{"formula": "amorphous InGaZnO4", "case": "Zn atom (neighbours O at 1.89, 1.99, 2.01 and 2.02 Å; nearest metal Zn at 2.86 Å; 6.54 Å from the defect) at an O vacancy holding one H (charge 0; as H on metal; the missing O was bonded to 2 In and 1 Ga; nearest metals Ga at 2.1 Å, Ga at 2.3 Å, In at 2.5 Å, In at 2.7 Å and In at 3.4 Å)", "xc": "r2SCAN", "remark": "a learned potential made the glass; it may ionize in a larger cell; this form is never the stable one in HSE06", "spin-up minus spin-down s-electron count in the atomic PAW sphere [electrons]": 0.007, "on-site p spin magnetisation within the PAW radius [electrons]": 0.004, "atomic d spin population ρd within the PAW radius [electrons]": 0.000}